First-principles data

crystal  system  functional  remark  stable charge state at the a-InGaZnO4 VBM [e]  equilibrium charge state at E_F = E_C in a-InGaZnO4 [e]
N on O's site near the interface of amorphous SiO2 on amorphous InGaZnO4  1.3 Å into the amorphous SiO2 from interface 1, at a site bonded to 2 Si + 1 Zn  r2SCAN  one site in one model; shallow levels aren't counted  0.00  -1